Computed values

Crystal & System & Method & Remark & Passivation reaction energy (negative if exothermic) exchanging atoms with H2 molecules and F2 molecules (Fermi level at mid-gap of amorphous InGaZnO4) [eV] & Passivation reaction energy (negative if exothermic) from HF (Fermi level at mid-gap of amorphous InGaZnO4) [eV] \\
\hline
an O vacancy with added H and F near the interface of amorphous SiO2 on amorphous InGaZnO4 (model 2) & 0.5 Å into the amorphous InGaZnO4 from interface 1 & r2SCAN & one site in one model; includes a wider rearrangement of the stack; a lower structure may be missing; not checked against measurements & -5.68 & -2.87 \\